DFT results

r²SCAN predicts that a random alloy of Nb0.5Cr0.5B2 in P6/mmm has an average sphere-integrated spin moment magnitude per Cr atom of 2.28 Bohr magnetons and an average sphere-integrated spin moment magnitude per Nb atom of 0.06 Bohr magnetons.
r2SCAN+U predicts that a random alloy of Sr2V0.25Mn0.75O4 in I4/mmm, no. 139 has an average sphere-integrated spin moment magnitude per Mn atom of 2.73 Bohr magnetons.
r²SCAN predicts that a random alloy of Cr2.25V0.75Ge in Pm-3n, no. 223 has an average sphere-integrated spin moment magnitude per Cr atom of 1.78 Bohr magnetons and an average sphere-integrated spin moment magnitude per V atom of 0.74 Bohr magnetons.
r2SCAN+U gives a random alloy of Ni1.5Co1.5V2O8 in Cmce an average sphere-integrated spin moment magnitude per Co atom of 2.58 Bohr magnetons, an average sphere-integrated spin moment magnitude per Ni atom of 1.68 Bohr magnetons and an average sphere-integrated spin moment magnitude per V atom of 0.07 Bohr magnetons.
r2SCAN+U gives a random alloy of Ni0.938Cr0.062O in Fm-3m, no. 225 an average sphere-integrated spin moment magnitude per Ni atom of 1.65 Bohr magnetons and an average sphere-integrated spin moment magnitude per Cr atom of 3.07 Bohr magnetons.
r²SCAN gives a random alloy of Mn0.25Zr0.75Pt3 in Pm-3m, no. 221 an average sphere-integrated spin moment magnitude per Mn atom of 4.29 Bohr magnetons and an average sphere-integrated spin moment magnitude per Pt atom of 0.05 Bohr magnetons.
r²SCAN gives a random alloy of Zr0.875Nb0.125O2 in P21/c an average sphere-integrated spin moment magnitude per Nb atom of 0.41 Bohr magnetons.
r2SCAN+U predicts that a random alloy of Y2Mo0.5Ti1.5O7 in Fd-3m, no. 227 has an average sphere-integrated spin moment magnitude per Mo atom of 1.10 Bohr magnetons.